Computed values

When the rubidium thallium cadmium fluoride Rb3Tl3CdF8 [R-3m, No. 166] is calculated with r²SCAN, the hole mass (in the ab plane) is 12 m_e and the hole mass (along c) is 20 m_e.
When C13H10ClI2N [C2/c] is calculated with r2SCAN+rVV10, the distance to the next valence band is 0.00 eV.
We ran HSE on the titanium nickel platinum germanide Ti2NiPtGe2 [Pm, No. 6] and found that its calculated band gap is 0.76 eV.
When BaAl2Ge2 [I4/mmm] is calculated with r²SCAN, the reflectance (450 nm) is 53 %, the reflectance (550 nm) is 54 %, the reflectance (633 nm) is 54 % and the reflectance (650 nm) is 54 %.